When B substituting for N (next to 3 Hf and 3 Nb) in Hf3ZrNb4N8 (P-6m2) (1 in 16) is calculated with WC (remark: doubtful: it includes the strain energy of another functional's geometry), the substitutional energy is 2.51 eV.

We ran PBEsol on the (11-20) facet of rhombohedral ordered Ga$_{0.8}$Al$_{0.2}$P (R3m) (7.7 Å thick film) and found that its ionisation energy is 5.44 eV.